[MACE-MPA-0 (machine-learned potential)] MgPb2S3 in Immm: formation energy = -0.77 eV atom⁻¹
[MACE-MPA-0 (machine-learned potential)] Heusler AlCo₂Ti in Fm-3m: atomic volume = 12.4 Å3/atom